Simulation summary

r2SCAN meta-GGA gives low-density amorphous InGaZnO4 (4.75 g/cm³) with one O atom replaced by Cl (O site with Ga–O = 1.82 Å and In–O = 2.06, 2.11 Å before defect formation, EF = E_CBM, chemical potentials from ½Cl2 and ½O2) (remark: a learned potential made the glass; not checked against measurements; one site in one model; the ion has left its site, so it's more like an interstitial near a neutral vacancy) a formation energy of the defect in the -1 charge state of 2.10 eV. HSE06 hybrid DFT gives Be substituting for C (BeC) in β-SiC (remark: a further charge may be stable) an upper limit of the stable charge-state range of 4 e and a lowest stable defect charge state of -1 e. RPBE predicts that Mo_2/NH-TiN(111) (full NH layer on the next N sites) (most stable structure located, not reacted with the substrate) (remark: the same calculation in r2SCAN+rVV10 missed its lab check; rests on an intact structure that is metastable against reacting with the surface; an idealized termination) has a cluster binding energy per atom vs. separated adatoms on the surface (positive = bound) of 0.17 eV, an adatom detachment energy (one atom, final state an isolated adatom) of 0.34 eV, an energy per metal atom referenced to the bulk phase of the metal of 3.02 eV and an energy released per atom on forming the adsorbed cluster from free gas-phase atoms (positive if exothermic) of 2.63 eV. r2SCAN+rVV10 gives SiH3(NiPr2) on an a-SiO2 surface with an OH density of 4.1 nm⁻² (adsorbed without dissociation, 0.69/nm²) (remark: one small patch, and a learned potential made the glass; the surface is metastable, as it has a lower form; at best metastable, as a reacted form is lower in r2SCAN+rVV10) a net atoms-in-molecules (Bader) charge on the adsorbate of 0.12 e and an adsorption-induced change in vacuum level, ΔE_vac of -0.58 eV. r2SCAN+rVV10 gives R-stacked 2L-WSe2 halfway along the sliding coordinate connecting the AbA BcB and AbA CaC states (site letters run upward through the stack, cations lowercase and anions uppercase) (remark: not checked against measurements) a total energy referenced to the AbA BcB-stacked structure of 14.36 meV per unit cell and a d_int (distance between the layers' facing atomic planes) of 3.390 angstrom. ωB97M-V//ωB97X-D3(BJ) gives the gas-phase ligand-exchange reaction RuF5 + SiH2Cl2 → RuHF4 + SiHCl2F (remark: not checked against measurements) a 298 K reaction enthalpy of -238.9 kJ/mol, a reaction Gibbs energy ΔrG at 100 °C and 1 bar of -241.3 kJ/mol, a reaction Gibbs energy ΔrG at 200 °C and 1 bar of -241.9 kJ/mol, a reaction Gibbs energy ΔrG at 300 °C and 1 bar of -242.5 kJ/mol and a reaction Gibbs energy ΔrG at 400 °C and 1 bar of -243.1 kJ/mol. PW6B95-D3(BJ)//ωB97X-D3(BJ) predicts that gaseous NiCp2 (remark: the singlet is spin-contaminated, so the true gap may be twice this) has an ES − ET of 38.5 kJ/mol. r2SCAN+rVV10 gives the reaction N-H* + CoCp2 → N-Co(C5H5)* + CpH (first ligand exchange) on β-Si3N4(0001) with 6.0 surface NH2 and 6.0 surface NH species per square nanometre (slab model with a 1.50 nm² lateral cell) (remark: not checked against measurements) an E_ads before reaction (negative = bound) of -0.54 eV and an E_rxn with the gaseous product still adsorbed, relative to the separated reactants of 1.09 eV. PBEsol on HSE06 geometries gives Te on Si's site next to a vacancy of Si in diamond cubic Si (Fd-3m) (charge +1, spin 1/2, about Cs symmetry, nucleus: Si with 4 Si at 2.34 to 2.38 Å, 5.94 Å from the atom with the most spin, mean of 2 alike) (remark: the isotropic part lacks core polarization) an isotropic hyperfine constant a(²⁹Si) of -12.5 MHz and an anisotropic ²⁹Si hyperfine constant b (A∥ = a + 2b) of -3.29 MHz. HSE06 on r2SCAN geometries gives a Ga atom (bonded to 5 O; 3.25 Å from the defect) at interstitial H (charge -1; as H on metal; nearest metals Ga at 1.6 Å, In at 1.9 Å, Ga at 2.7 Å, Zn at 3.1 Å and Ga at 3.2 Å) in a-InGaZnO (In:Ga:Zn = 2:2:1) (remark: such values missed their lab check; a learned potential made the glass; usually not the lowest form at this charge) a C_Q(⁷¹Ga) of -10.8 MHz. ωB97M-V/SMD//B3LYP-D4 predicts that the aqueous cleavage of the Si-H bond of SiH(SiH3)2-H (a cluster model of silicon) by water (1 further explicit water, in pure water, direct path with no adduct) (remark: this method missed its lab check) has a free energy of the pre-reaction complex with respect to the isolated reactants at 25 °C of 20.1 kJ/mol, a free energy barrier measured from the isolated reactants at 25 °C for forming Si–O and breaking Si–H with 2 H transfers of 164.4 kJ/mol and a G(product complex) − G(separated reactants) at 25 °C of -23.3 kJ/mol. ωB97X-D3(BJ) gives the transition state of the gas-phase reaction HfCpCl3 + SiH3OSiOSiH3 → Hf(SiCl(OSiH3)2)CpCl2 (singlet path, step 1 of 2; second reactant: a molecular model of a twofold Si, which is a silylene; surface modeled: silica) (remark: another of the model's groups binds in the highest saddle, which may lie too low) an imag. freq. (abs. value) of 72 cm⁻¹, a length of the additional Hf-O bond between the two reactants of 2.26 angstrom, a MBO(Hf–O) for the additional bond between reactants 1 and 2 of 0.36 and a net charge of the first reactant fragment from Hirshfeld population analysis of 0.06 e. ωB97X-D3(BJ) gives gaseous GaBr3(SMe2)⁺ (doublet, cation of: tribromo(dimethyl sulfide)gallium) a max. bond angle Br-Ga-S of 111 deg. r2SCAN+rVV10//rev-vdW-DF2 predicts that CH4 adsorbed on the Al-terminated (001) face of θ-CuAl2 after preadsorption of 4.1 CH3 species per nm² (slab area 1.46 × 10⁻¹⁴ cm² per cell) (remark: the same calculation in rev-vdW-DF2 missed its lab check on clean surfaces; the surface itself rearranges) has an adsorption energy (negative values indicate binding) of -0.43 eV and a change in adsorption energy relative to the clean surface (positive = weaker binding) of -0.31 eV. binary-encounter-Bethe (BEB) theory on Hartree-Fock orbitals with an ωB97M-V threshold predicts that gaseous BMeCl2 (name: dichloro(methyl)borane) (remark: not checked against measurements) has a total electron-impact ionization cross section Q_ion(12 eV) of 0.0519 Å², a total electron-impact ionization cross section Q_ion(15 eV) of 0.909 Å², a total electron-impact ionization cross section Q_ion(20 eV) of 3.38 Å², a total electron-impact ionization cross section Q_ion(30 eV) of 6.95 Å², a total electron-impact ionization cross section Q_ion(50 eV) of 9.91 Å² and a total electron-impact ionization cross section Q_ion(70 eV) of 10.5 Å². DD-r2SCAN predicts that O substituting for P (OP) in GaP (net magnetization 1 μB (q = 0), 0 μB (q = -1)) (remark: such values missed their lab check) has a relaxation energy in charge state 0, from the equilibrium geometry of charge state -1 of 1.06 eV and a relaxation energy in charge state -1, from the equilibrium geometry of charge state 0 of 0.47 eV.